{"formula": "HfCl4 (hafnium tetrachloride)", "sg": "P2/c, monoclinic", "xc": "PBE+D3(BJ)", "calculated band gap [eV]": 3.97}
{"formula": "SrAl4", "sg": "I4/mmm, tetragonal", "xc": "PBE+D3(BJ)", "calculated band gap [eV]": 0.00}